- hydroxyl-covered α-Al2O3(1-102) bearing 4.1 bridging and 4.1 terminal OH per nm², O atom (bonded to C, and to Al of the surface; accepting an H bond from O) of intact adsorbed acetic acid, coverage 0.82 per nm²: r²SCAN+rVV10 (remark: a bond of the surface opens) oxygen–carbon bond length 1.34 Å, bond length between adsorbate O and surface Al 1.78 Å, acceptor···H separation in the H bond accepted from O–H 2.26 Å, height z (z = 0 at the top heavy atom of the adsorbate-free surface) -0.1 Å
- α-cristobalite SiO2(101) with 4.9 single silanols per nm², O atom (in CHMnO2; bonded to C and Mn) of the adsorbed product of the step O-Mn(EtCp)* + HCOOH → O-Mn(O2CH)* + EtCpH (earlier: Mn(EtCp)2 binds at O-H and loses EtCp as EtCpH), coverage 0.61 per nm²: r²SCAN+rVV10 (remark: the product may have lower forms) oxygen–carbon bond length 1.28 Å, oxygen–manganese bond length 2.00 Å, height z (z = 0 at the top heavy atom of the adsorbate-free surface) 1.9 Å
- bare (10-10)-oriented β-Si3N4 surface, O atom (in C2H3O2; bonded to C, and to Si of the surface; one of 2 alike) of reacted acetic acid (split into C2H3O2 (on Si) and H (on N)), coverage 0.76 per nm²: r²SCAN+rVV10 (remark: other products may be lower) oxygen–carbon bond length 1.28 Å, bond length between adsorbate O and surface Si 1.77 Å, height z (z = 0 at the top heavy atom of the adsorbate-free surface) 2.0 Å